DFT results

| Formula | Symmetry | Functional | Density [g/cm³] | Cohesive energy [eV/atom] |
|---|---|---|---|---|
| Be2SiC2 | P-4m2 | r²SCAN | 2.87 | 5.55 |